DFT results

Ba2 Bi1 La1 O6 [P2₁/c, No. 14] by r²SCAN+SOC -> spin-splitting energy ΔE (VB) 0.00 meV, valence-band spin-splitting strength αv 0.00 eV Å, conduction-band spin splitting 0.00 meV, conduction-band spin-splitting constant α 0.00 eV Å
C₁₂H₁₇ClN₄O [P1̄, No. 2] by r²SCAN+SOC -> spin-splitting energy ΔE (VB) 0.00 meV, valence-band spin-splitting strength αv 0.00 eV Å, conduction-band spin splitting 0.00 meV, conduction-band spin-splitting constant α 0.00 eV Å
Ca2 N2 O11 Ti6 [Cm, No. 8] by r²SCAN+SOC -> spin-splitting energy ΔE (VB) 0.00 meV, conduction-band spin splitting 0.00 meV
Br1 Cl3 K4 [Cmmm, No. 65] by r²SCAN+SOC -> spin-splitting energy ΔE (VB) 0.00 meV, valence-band spin-splitting strength αv 0.00 eV Å, conduction-band spin splitting 0.00 meV, conduction-band spin-splitting constant α 0.00 eV Å
Cd1 Na1 O4 V1 [Cmcm, No. 63] by r²SCAN+SOC -> spin-splitting energy ΔE (VB) 0.00 meV, valence-band spin-splitting strength αv 0.00 eV Å, conduction-band spin splitting 0.00 meV, conduction-band spin-splitting constant α 0.00 eV Å
SrCa3La2Sb2O12 [P1] by r²SCAN+SOC -> spin-splitting energy ΔE (VB) 3 meV, conduction-band spin splitting 0.00 meV
B1 Ba1 F10 Ta1 [P2/c, No. 13] by r²SCAN+SOC -> spin-splitting energy ΔE (VB) 0.00 meV, valence-band spin-splitting strength αv 0.00 eV Å, conduction-band spin splitting 0.00 meV, conduction-band spin-splitting constant α 0.00 eV Å
BiScO3 [C2/m] by r²SCAN+SOC -> spin-splitting energy ΔE (VB) 0.00 meV, valence-band spin-splitting strength αv 0.00 eV Å, conduction-band spin splitting 0.00 meV, conduction-band spin-splitting constant α 0.00 eV Å
Hg1 In4 P4 S1 [R3m, No. 160] by r²SCAN+SOC -> spin-splitting energy ΔE (VB) 1 meV, valence-band spin-splitting strength αv 0.06 eV Å, conduction-band spin splitting 0.00 meV
lanthanum oxycyanamide [P3̄m1, No. 164] by r²SCAN+SOC -> spin-splitting energy ΔE (VB) 0.00 meV, valence-band spin-splitting strength αv 0.00 eV Å, conduction-band spin splitting 0.00 meV, conduction-band spin-splitting constant α 0.00 eV Å
Ba2 O5 Se1 [I4mm, No. 107] by r²SCAN+SOC -> spin-splitting energy ΔE (VB) 0.00 meV, conduction-band spin splitting 0.00 meV
K5HF4 [C2/m] by r²SCAN+SOC -> spin-splitting energy ΔE (VB) 0.00 meV, valence-band spin-splitting strength αv 0.00 eV Å, conduction-band spin splitting 0.00 meV, conduction-band spin-splitting constant α 0.00 eV Å
CsBa2LaBr8 [Pmmm] by r²SCAN+SOC -> spin-splitting energy ΔE (VB) 0.00 meV, valence-band spin-splitting strength αv 0.00 eV Å, conduction-band spin splitting 0.00 meV, conduction-band spin-splitting constant α 0.00 eV Å
magnesium tin nitride [I4̄2d, No. 122] by r²SCAN+SOC -> spin-splitting energy ΔE (VB) 0.00 meV, conduction-band spin splitting 0.00 meV
NOClF4 [I4cm] by r²SCAN+SOC -> spin-splitting energy ΔE (VB) 0.00 meV, conduction-band spin splitting 0.00 meV
calcium hafnium oxide [I4/mcm, No. 140] by r²SCAN+SOC -> spin-splitting energy ΔE (VB) 0.00 meV, valence-band spin-splitting strength αv 0.00 eV Å, conduction-band spin splitting 0.00 meV, conduction-band spin-splitting constant α 0.00 eV Å
MgAl2S4 [Fd-3m] by r²SCAN+SOC -> spin-splitting energy ΔE (VB) 0.00 meV, valence-band spin-splitting strength αv 0.00 eV Å, spin-orbit split-off energy of the conduction band 0.007 eV, conduction-band spin splitting 0.00 meV, conduction-band spin-splitting constant α 0.00 eV Å
Ba1 La4 O15 Ti4 [P3̄c1, No. 165] by r²SCAN+SOC -> spin-splitting energy ΔE (VB) 0.00 meV, valence-band spin-splitting strength αv 0.00 eV Å, conduction-band spin splitting 0.00 meV, conduction-band spin-splitting constant α 0.00 eV Å
As1 Be1 Cs1 O4 [Pna2₁, No. 33] by r²SCAN+SOC -> spin-splitting energy ΔE (VB) 0.00 meV, conduction-band spin splitting 0.00 meV
Bi3 K1 Li2 S6 [C2/m, No. 12] by r²SCAN+SOC -> spin-splitting energy ΔE (VB) 0.00 meV, valence-band spin-splitting strength αv 0.00 eV Å, conduction-band spin splitting 0.00 meV, conduction-band spin-splitting constant α 0.00 eV Å
C12H16Cl3Cu3N4 [P-1] by r²SCAN+SOC -> spin-splitting energy ΔE (VB) 0.00 meV, valence-band spin-splitting strength αv 0.00 eV Å, conduction-band spin splitting 0.00 meV, conduction-band spin-splitting constant α 0.00 eV Å
Cs2IF7 [C2/c] by r²SCAN+SOC -> spin-splitting energy ΔE (VB) 0.00 meV, valence-band spin-splitting strength αv 0.00 eV Å, conduction-band spin splitting 0.00 meV, conduction-band spin-splitting constant α 0.00 eV Å
YCuGeSe3 [Cmcm] by r²SCAN+SOC -> spin-splitting energy ΔE (VB) 0.00 meV, valence-band spin-splitting strength αv 0.00 eV Å, conduction-band spin splitting 0.00 meV, conduction-band spin-splitting constant α 0.00 eV Å
I1 O2 Sb1 Sr1 [Cmcm, No. 63] by r²SCAN+SOC -> spin-splitting energy ΔE (VB) 0.00 meV, valence-band spin-splitting strength αv 0.00 eV Å, conduction-band spin splitting 0.00 meV, conduction-band spin-splitting constant α 0.00 eV Å